Cu-site Mg (Mg_{Cu}) in chalcopyrite CuBSe2 (under the most favorable growth conditions for the defect) was studied in r²SCAN with HSE06 band edges, where its formation energy with Fermi level at valence band top (charge -1) equals 4.42 eV.
Within r²SCAN+rVV10, trigonal BiInSr in P3m1 is found to have a states at Fermi level with spin-orbit coupling of 0.03 per eV per atom.
triclinic C26H42Si2 in P-1 was studied in r²SCAN+rVV10 shifted to the HSE06 gap, where its efficiency of an ideal solar cell 0.5 μm thick by direct absorption equals 1.7 %.
Ni2IrTe4 in C2/m was studied in r2SCAN, where its field gradient Vzz (Ir) equals -4.51 ×10²¹ V/m² and its field gradient's asymmetry (Ir) equals 0.25.